Calculated properties

Cu2GeSr [#166], wavelength: 633, thickness: 10
functional: DFT-PBEsol
CIELAB chroma: 18
planar-surface α_s: 42 %
daylight transmission through a film of thickness 10 nm: 47 %
hyperbolic bandwidth: 0.00 eV